Within HSE06 (partly with r2SCAN force constants) + T-matrix and Boltzmann transport, a molybdenum-on-indium substitution (Mo$_{\mathrm{In}}$) in InAs (defect charge +1, spin moment 2 μ$_{B}$, concentration 1·10²⁰ cm⁻³, neglecting scattering by free electrons and holes) (remark: the same calculation in r2SCAN missed its lab check on dopants that give free carriers; the defect's scattering is probably a little low; leaves out scattering by the defect's spin or reorientation) is found to have a mean phonon relaxation rate due to defect scattering at 0.5 THz of 0.033 ns⁻¹, a mean phonon relaxation rate due to defect scattering at 1 THz of 1.2 ns⁻¹, a mean phonon relaxation rate due to defect scattering at 1.5 THz of 14 ns⁻¹ and a mean phonon relaxation rate due to defect scattering at 2 THz of 48 ns⁻¹.

the reaction Al(dmap)Cl₂* → AlCl₂* + dmap* on Al-terminated Ni₂Al₃(101̄1) (dmap: 1-dimethylamino-2-propoxide) was studied in rev-vdW-DF2 (remark: this method missed its lab check; DFT didn't follow the whole path), where its forward activation barrier from the adsorbed reactant equals 1.16 eV and its energy of the activated complex relative to the reactant in the gas phase equals -0.94 eV.

Os impurity in hexagonal TaN (P-6m2) (chemical potentials bounded by the elemental phases or spontaneous vacancy formation, competing compounds not considered) was studied in PBEsol on r2SCAN geometries (remark: the same calculation in r2SCAN missed its lab check), where its Q (V_Ta mechanism, equilibrium, Ta-rich, from the most stable site) equals 6.34 eV and its Q (V_Ta mechanism, equilibrium, N-rich, from the most stable site) equals 3.68 eV.

The etch step (*O)SiF2(CH3) + HF(g) → *OH + SiF3(CH3)(g) (HF breaking the last Si-O back bond) on hydroxylated α-cristobalite SiO$_{2}$(101) (4.9 OH/nm², single silanols) (in-plane cell area of 1.63 nm²) was studied in RPBE//r2SCAN+rVV10 (remark: r2SCAN+rVV10 missed its lab check on barriers), where its activation energy from the adsorbed state equals 1.30 eV, its transition-state energy relative to the separated reactants equals 1.02 eV and its activation energy of the reverse reaction starting from the adsorbed products equals 1.30 eV.

Within PBEsol on HSE06 geometries, Ni on Si's site in zinc-blende SiGe (F-43m) (an ordered alloy, charge -2, spin 1, about C3v symmetry, nucleus: Si with 4 Ge at 2.38 to 2.41 Å, 4.02 Å from the atom with the most spin, mean of 3 alike) (remark: not a gapped ground state in this method; rough, as it's sensitive to the k-mesh; the isotropic part lacks core polarization) is found to have a ²⁹Si Fermi contact term of -5.89 MHz and an axial spin-dipolar term b of the ²⁹Si A-tensor (A∥ = a$_{iso}$ + 2b) of -1.43 MHz.

A tungsten-on-gallium substitution (W$_{\mathrm{Ga}}$) in GaN (orientation-averaged, defect charge +1, spin moment 2 μ$_{B}$, concentration 1·10²⁰ cm⁻³, neglecting scattering by free electrons and holes) was studied in PBEsol (partly with r2SCAN force constants) + T-matrix and Boltzmann transport (remark: the same calculation in r2SCAN missed its lab check on dopants that give free carriers; the defect's scattering is probably a little low; leaves out scattering by the defect's spin or reorientation; from a small supercell, whose images affect the defect strongly), where its phonon thermal conductivity at room temperature with defect-induced force-constant changes but no mass difference equals 138 W/m·K.

An In atom (bonded to 6 O at 2.05 to 2.30 Å) in amorphous multicomponent oxide with In, Ga and Zn cations in a mole ratio of 2:3:1 (pristine, quenched model 4) was studied in HSE06 on r2SCAN geometries (remark: such values missed their lab check, which had only other elements; a learned potential made the glass; the sign means little, as η is near 1), where its ¹¹⁵In quadrupolar coupling constant C_Q equals -224 MHz.

Within PBEsol, fluorine in an interstitial position complexed with a copper vacancy (F$_{\mathrm{i}}$–V$_{\mathrm{Cu}}$) in monoclinic CuAl (C2/m) (Cu(2a) vacancy, monoclinic angle β = 125°) (remark: not checked against measurements; a lower pair with a displaced host atom isn't counted) is found to have a ΔE$_{f}$ relative to the most stable F site (Cu-rich limit set by E$_{f}$ = 0 for a native defect) of 0.23 eV, a ΔE$_{f}$ relative to the most stable F site (Al-rich limit set by E$_{f}$ = 0 for a native defect) of 0.23 eV and a formation energy relative to the most stable F site, at the midpoint of the chemical potential range of 0.23 eV.